DFT results

r2SCAN-D4//ωB97X-D3(BJ) predicts that the YCl₂(NH₃)⁺ + Cl + 2e⁻ channel in electron ionization of gaseous YCl₃(NH₃) (remark: not checked against measurements) has a minimum energy thermochemically required for the reaction at 0 K of 11.22 eV. r2SCAN+rVV10//rev-vdW-DF2 gives the reaction ScBr* → Sc* + Br* on Al/Sc-terminated Al3Sc(111) precovered with 12.1 N per nm² (1.16 nm² surface supercell) (remark: the same calculation in rev-vdW-DF2 missed its lab check on clean surfaces' barriers; the surface itself rearranges; the layer rearranges into a higher form than its reference, and a lower one may exist; the layer rearranges into a lower form than its reference; an adsorbed state may be short-lived; the layer has a lower arrangement that the search missed; the barrier may be too high, as the path starts above the reactants' lowest state; the saddle has no imaginary mode on a rigid slab; may include a further rebuilding of the surface) a reverse barrier referenced to the products adsorbed separately of 0.58 eV. r2SCAN with HSE06 band edges gives Be on Si's site in zinc-blende GeSi in F-43m (with the pure elements as reservoirs) (remark: not checked against measurements) a formation energy with the Fermi level at midgap of 1.01 eV and a thermodynamically stable charge state at EF = E_VBM + Eg/2 of -2 e. r2SCAN with HSE06 band edges predicts that interstitial N in Pb2ZrTiO6 in R3m (with the pure elements as reservoirs) (remark: a lower state may be missing; not checked against measurements) has a formation energy with the Fermi level at midgap of 3.52 eV and a thermodynamically stable charge state at EF = E_VBM + Eg/2 of -1 e. HSE06 ΔSCF predicts that an O atom (bonded to 1 H at 0.97 Å, 1 Ga at 1.86 Å and 1 In at 2.31 Å; bonded to the added H; 3.8 Å into the amorphous InGa3Zn2O8 from the interface) at a Ga vacancy with added 2 H (charge -1; 2.4 Å into the amorphous InGa3Zn2O8 from the interface) in a stack of a-Al₂O₃-coated a-InGa₃Zn₂O₈ (remark: atoms' shifts narrowly missed their lab check; one small model of the interface; includes a wider rearrangement of the stack) has a ΔEB(O 1s) relative to the same atom in the defect-free system of 0.96 eV. ωB97M-V//ωB97X-D3(BJ) predicts that the gas-phase ion-pair formation e⁻ + AlEtCl2 → AlCl2⁻ + C2H5⁺ + e⁻ (remark: not checked against measurements) has a minimum energy thermochemically required for the reaction at 0 K of 8.98 eV. r2SCAN predicts that P on Ga's site in β-Ga2O3 in C2/m (charge +2, on the Ga site with 4 O at 1.84 to 1.87 Å) (remark: such values missed their lab check) has an O 1s binding energy shift relative to defect-free bulk in the initial-state approximation (single atom 1.5 Å from the defect centre) of 1.71 eV, an initial-state O 1s BE shift vs. pristine bulk (one atom at 1.6 Å from the defect center, lower-valued of 2 distinct environments there) of 1.24 eV, an initial-state O 1s core-level binding energy shift relative to the pristine crystal, averaged over 2 atoms at 1.6 Å from the defect center (higher value of 2 inequivalent site types at that distance) of 1.90 eV, an O 1s BE(defective) − BE(pristine), initial state only, 2-atom mean for the lower-valued of 2 kinds of site at 3.3 Å from the defect centre of 0.52 eV, an O 1s BE shift vs. defect-free bulk in the initial-state approximation (single atom 3.3 Å from the defect centre, higher-valued of 2 environments at this distance) of 0.71 eV and an initial-state EB(defective) − EB(pristine) for O 1s, averaged over 2 atoms 3.4 Å from the defect center of 0.67 eV. HSE06+rVV10 on r2SCAN+rVV10 geometries predicts that one Na atom on a substrate-free GaSe single layer with an isolated Se vacancy in the uppermost Se plane (at the site where it settles coming from above, 63 atoms per repeat unit of the sheet) has a HOMO level, with the atom-side vacuum level as zero of -4.44 eV and a lowest unoccupied level relative to vacuum on the atom side of -3.63 eV. ωB97M-V//ωB97X-D3(BJ) predicts that gaseous CrO2Cl2 (name: dichlorodioxochromium) (remark: not checked against measurements; the double hybrid and the other functionals disagree) has a vertical ionization potential of 12.01 eV. rev-vdW-DF2 gives the reaction Cu(dmap)2* → Cu(dmap)* + dmap* on Al-terminated θ-CuAl2(001) (dmap: 1-dimethylamino-2-propoxide) (remark: this method missed its lab check; the saddle has no imaginary mode on a rigid slab) an Ea from the adsorbed reactant of 0.06 eV and a transition-state energy relative to the gas-phase reactant of -4.53 eV. r2SCAN predicts that NiAl (CsCl prototype), Σ3 (112)[1-10] symmetric tilt grain boundary, Ti on Al site (replacing aluminum 3.6 Å from the grain-boundary plane, one solute atom for every 0.80 nm²) (remark: not checked against measurements) has an energy of the segregated solute minus that of the solute on a substitutional site in bulk NiAl of -0.01 eV. r2SCAN+rVV10 predicts that an O atom (bonded to N, and to Si of the surface) of intact adsorbed Co(CO)3(NO) on bare NiSi(010), in the setting Pnma, whose b is the shortest axis (coverage 0.89 per nm²) (remark: the thin slab distorts; the surface is metastable, as it has a lower form; partly dissociated, with a bond stretched by over 18%; a bond of the surface opens) has an oxygen–nitrogen bond length of 1.50 Å, an oxygen–silicon bond distance to the surface of 1.71 Å and a vertical distance above the highest heavy atom of the adsorbate-free surface of 1.5 Å.